Computed values

We ran r2SCAN meta-GGA on orthorhombic Ti₄Co₃Ni (space group #38) and found that its E_f is -0.31 eV per atom.

We ran r2SCAN meta-GGA on tetragonal Mg₂Cu (space group #123) and found that its E_f is 0.05 eV per atom. In experiments on Mg2Cu (Fddd), the formation enthalpy is -28.8 kJ/mol (298 K).

We ran MS2 on trigonal Nb₆C₅S (space group #162) (remark: doubtful: it includes the strain energy of another functional's geometry) and found that its E_f is -0.45 eV per atom.

We ran DFT (PBEsol) on NbSi2O6 (space group P-31m) and found that its E_f is -2.69 eV per atom.

We ran RPA@r²SCAN on hexagonal AuCN (space group #183) and found that its E_f is 0.45 eV per atom.

We ran DFT-LDA on tetragonal Ag₅Cu (space group #123) (remark: doubtful: it includes the strain energy of another functional's geometry) and found that its E_f is 0.04 eV per atom.

We ran vdW-DF-cx on orthorhombic MnNi₅Ag₆ (space group #71) (remark: doubtful: it includes the strain energy of another functional's geometry) and found that its E_f is 0.29 eV per atom.

We ran HSE06 hybrid DFT on monoclinic ZnAuAg₃ (space group #8) (Cm ordered phase, 56% dissimilar pairs) (remark: doubtful: it includes the strain energy of another functional's geometry) and found that its E_f is -0.06 eV per atom.

When rhombohedral SbGaF₆ (space group #148) is calculated with DFT (PBEsol), the E_f is -2.45 eV per atom.

We ran HSE06 hybrid DFT on Cu2GeTe3 (space group Cm) (Cm order) (remark: doubtful: it includes the strain energy of another functional's geometry) and found that its E_f is -0.12 eV per atom. In the lab, Cu2GeTe3 (phase not stated) shows a formation enthalpy of -92 kJ/mol (298 K, EMF).

When orthorhombic Sn₃PbSe₂Te₂ (space group #42) is calculated with HSE06 hybrid DFT (remark: doubtful: it includes the strain energy of another functional's geometry), the E_f is -0.36 eV per atom.

When tetragonal Y₄AuZn (space group #123) is calculated with SCAN, the E_f is -0.51 eV per atom.

We ran HSE06 hybrid DFT on rhombohedral IrAlF₆ (space group #148) and found that its E_f is -2.60 eV per atom.

We ran DFT-LDA on tetragonal SnGeSi₄N₈ (space group #82) (remark: doubtful: it includes the strain energy of another functional's geometry) and found that its E_f is -0.96 eV per atom.

When orthorhombic ScTlTe₃ (space group #36) is calculated with rev-vdW-DF2, the E_f is -0.60 eV per atom.

We ran HSE06 hybrid DFT on orthorhombic HgZnSe₂ (space group #26) and found that its E_f is -0.57 eV per atom.